Simulation summary

P63mc CdS(10-10) on I41/amd ZrSiO4(100) / r2SCAN+rVV10 / work per unit area to separate the interface into two free surfaces 0.37 J/m² / shortest interfacial contact distance 2.42 Å / interface dipole barrier 0.82 eV
P63/mmc Ru(10-11) on I41/amd ZrSiO4(110) / r2SCAN+rVV10 (remark: this method failed a lab check: work of separation) / work per unit area to separate the interface into two free surfaces 1.46 J/m²
Rh(111) bonded to BaO-terminated cubic perovskite-type BaTiO3(001) / r2SCAN+rVV10 (remark: this method failed a lab check: a work of adhesion's change between two substrates) / reversible work per unit area to separate the interface into two free surfaces 0.77 J/m² / adhesion work (no more than twice the surface energy of the metal) 0.77 J/m² / angle of contact 135 °
film of CuBSe2(101) (I-42d) on P(010) (Cmce) / r2SCAN+rVV10 / work per unit area to separate the interface into two free surfaces 0.54 J/m² / shortest interfacial contact distance 2.23 Å / interface dipole barrier 0.38 eV
Ag(001) on N-ended TaN(0001) (tungsten carbide structure) / r2SCAN+rVV10 / reversible work per unit area to separate the interface into two free surfaces 1.88 J/m² / adhesion work (no more than twice the surface energy of the metal) 1.88 J/m² / angle of contact 63 ° / interlayer distance at the interface 2.00 Å
film of AuSn4(010) (Ccce) on Na4OI2(001) (I4/mmm) / r2SCAN+rVV10 (remark: this method failed a lab check: work of separation) / work per unit area to separate the interface into two free surfaces 0.29 J/m²
Pm-3m YMg(110) on R-3c Ga2O3(01-12) / r2SCAN+rVV10 (remark: this method failed a lab check: work of separation) / work per unit area to separate the interface into two free surfaces 2.67 J/m²
film of BaAgP(10-10) (P63/mmc) on Th3P4(100) (I-43d) / r2SCAN+rVV10 / work per unit area to separate the interface into two free surfaces 1.33 J/m² / shortest interfacial contact distance 2.54 Å / interface dipole barrier 0.36 eV